Task: estimate the r2SCAN+D3(BJ) result for monoclinic HfZrI₄Cl₂ (space group No. 5) (+2% biaxial strain in the (001) plane).
Answer: refractive index at 589 nm 2.106, Im(ñ) at 589 nm 0.054, refractive index at 193 nm 2.094 and Im(ñ) at 193 nm 0.880